| Crystal | Symmetry | Theory | RPA energy relative to competing phases [meV atom⁻¹] |
|---|---|---|---|
| Ga3Al10O17 | C2/m | the RPA on the rivals' mixture (on r²SCAN's orbitals) | 114 |
| MgBe2H6 | P2_1 | the RPA on the rivals' mixture (on r²SCAN's orbitals) | 9 |
| CaVO3F | Pnma | the RPA on the rivals' mixture (on r²SCAN's orbitals) | 2 |
| Sr2Ga2Ta2O9 | P-3m1 | the RPA on the rivals' mixture (on r²SCAN's orbitals) | 104 |